Computed values

Formula & Space group & Functional & Result & measured \\
\hline
AgY$_2$NaS$_4$ & Imma & r2SCAN & hole effective mass along the c axis 0.46 m_0; m$_h$* along a 0.98 m_0; effective mass of holes in the b direction 1.0 m_0 & - \\
Pt$_5$Mg & Cmmm & r2SCAN & cell volume per atom 15.2 Å³/atom & - \\
Ru$_3$CuSr$_4$O$_{12}$ & I4/mmm & r²SCAN+U & cell volume per atom 12.2 Å³/atom & - \\
ZnSrF$_4$ & P2$_1$/c & r2SCAN & B/G ratio 3.15; longitudinal speed of sound 4.90 km s⁻¹; sound velocity v$_T$ (shear mode) 2.31 km s⁻¹; average elastic wave velocity v$_m$ 2.60 km s⁻¹; Debye temperature 323 K; lower limit of lattice thermal conductivity 0.92 W m-1 K-1 & - \\
CdCl2-type manganese(II) chloride & - & r²SCAN+U+rVV10 & largest on-site spin moment (sphere-integrated) 4.50 Bohr magnetons & - \\
CaNi(CO3)2 & R-3 & r²SCAN+U & m$_e$* (DOS) 7.5 m_0; conduction-band effective DOS at room temperature 5.2e+20 cm^-3; E(next same-spin CB) − E(lowest CB) 0.20 eV; absolute energy difference between the majority- and minority-spin conduction band edges 1.29 eV; effective mass (holes) 2.5 m_0; density of states effective mass of holes 3.7 m_0 & - \\
MgTi4S8 & C2/m & HSE06 & calculated energy band gap 0.00 eV & - \\
LaZnSi & I-4m2 & r2SCAN & lightness (L*) 74; a* 1; colour coordinate b* 1; chroma in the CIE L*a*b* colour space 1 & - \\
V$_2$Ba$_3$Li$_2$O$_7$Cl$_4$ & C2/m & r2SCAN & incompressibility 50 GPa & - \\
Ba2AuGa4Al3 & P-4m2 & r2SCAN & closest Au–Ga contact distance 2.67 angstrom; closest Ga–Al contact distance 2.67 angstrom; closest Ba–Al contact distance 3.47 angstrom & - \\
KCu2TcBr8 & P-1 & r²SCAN+rVV10 & formation energy relative to the convex hull 40 meV/atom; atomization energy per atom 3.03 eV per atom; density 4.35 g/cm³ & - \\
FrCmSe$_2$ & R$\bar{3}$m & r²SCAN+rVV10 & enthalpy of formation -1.90 eV per atom & - \\
CuCoLa$_2$C & P4/mmm & r2SCAN & DOS(E$_F$) 0.44 per eV per atom & - \\
Ca$_2$NAt & P6$_3$/mmc & r2SCAN & formation energy relative to the convex hull 0.0 meV/atom; density 5.30 g/cm³; ΔE$_f$ with SOC -1.169 eV per atom & - \\
YHAt$_2$ & P6$_3$/mmc & HSE06 & calculated energy band gap 3.15 eV & - \\
Mo$_2$Ba$_2$N$_5$ & C2/m & r2SCAN & cell volume per atom 16.8 Å³/atom & - \\
SnAlAu$_4$ & C2/m & r2SCAN & gold 5d occupation number per atom 9.7; normalized first moment of the occupied Au 5d projected density of states about E$_F$ -4.91 eV; aluminum 3p occupation number per atom 2.3; normalized first moment of the occupied Al 3p projected density of states about E$_F$ -4.32 eV; tin 5s occupation number per atom 1.7; normalized first moment of the occupied Sn 5s projected density of states about E$_F$ -7.09 eV & - \\
CaB$_2$O$_4$ (calcium metaborate) & Cc & r2SCAN & enthalpy of formation -2.84 eV per atom & CaB2O4 (Pbcn): formation enthalpy -3.007 eV/atom (single crystal, 298 K) \\
Ac$_2$LiHS$_3$ & Immm & r²SCAN shifted to the HSE06 gap & calculated absorption onset energy minus bandgap 1.00 eV; absorption threshold for vertical transitions at α = 10 μm⁻¹ 3.89 eV; α at 589 nm (direct transitions only) 0.00 per μm; η$_{max}$ of an ideal 0.5 μm thick solar cell (direct transitions only) 2.9 % & - \\
V$_2$N (divanadium nitride) & Pbcn & r2SCAN & DOS(E$_F$) 0.61 per eV per atom & - \\
V$_3$CrMgS$_8$ & R3m & r2SCAN & ρλ along the worst axis 102 ×10⁻¹⁶ Ω m²; transport spin polarisation 100 % & - \\
Pt12In3Ge & P4/mmm & r2SCAN & lightness (L*) 85; a* -2; colour coordinate b* 5; chroma in the CIE L*a*b* colour space 5 & - \\
Sc2Co3Rh & P63/mmc & r2SCAN & d$_{NN}$(Co–Co) 2.35 angstrom; closest Co–Rh contact distance 2.58 angstrom; closest Sc–Rh contact distance 2.85 angstrom & - \\
Ca2Y2Pt3 & R-3m & r2SCAN & modulus of rigidity (G) 31.6 GPa; Young's modulus of elasticity 82.6 GPa; negative ratio of transverse to axial strain 0.31; density 8.45 g/cm³; bulk modulus 70.6 GPa; universal anisotropic index 0.48 & - \\
GaScLi$_2$Cl$_6$ & R3 & r2SCAN & cell volume per atom 22.9 Å³/atom & - \\
Mg$_3$Ge$_2$O$_9$H$_4$ & P31m & r²SCAN+rVV10 & conduction-band effective mass parallel to the ab plane 0.43 m_0; electron effective mass along the c axis 0.76 m_0 & - \\
MgCaGeCl$_6$ & P4$_2$nm & r²SCAN+rVV10 & m$_e$* (DOS) 7.4 m_0; conduction-band effective DOS at room temperature 5.1e+20 cm^-3; energy difference between the first and second conduction bands 0.00 eV; effective mass (holes) 1.8 m_0; density of states effective mass of holes 7.9 m_0; valence band effective density of states N$_v$ at room temperature 5.6e+20 cm^-3 & - \\
AuIr$_2$Hf & P4/mmm & r2SCAN & closest Hf–Ir contact distance 2.80 angstrom; closest Ir–Au contact distance 2.80 angstrom & - \\
Mn$_7$H$_4$P$_6$O$_{24}$ & P$\bar{1}$ & r²SCAN+U & m$_e$* (DOS) 0.31 m_0; conduction-band effective DOS at room temperature 4.3e+18 cm^-3; E(next same-spin CB) − E(lowest CB) 0.94 eV; absolute energy difference between the majority- and minority-spin conduction band edges 0.14 eV; effective mass (holes) 5.0 m_0; density of states effective mass of holes 5.9 m_0 & - \\
Sc2IrZn & P4/mmm & r2SCAN & average Bader charge of Sc 1.56 e; average Bader charge of Ir -2.13 e; average Bader charge of Zn -0.99 e & - \\
ZnZr$_4$Sc & C2/c & r2SCAN & cell volume per atom 21.7 Å³/atom & - \\
Ta$_2$TeSe$_2$ & C2/m & r²SCAN+rVV10 & mean Bader basin volume V$_{Bader}$ of Ta 15.2 Å3; mean Bader basin volume V$_{Bader}$ of Te 31.3 Å3; mean Bader basin volume V$_{Bader}$ of Se 27.6 Å3 & - \\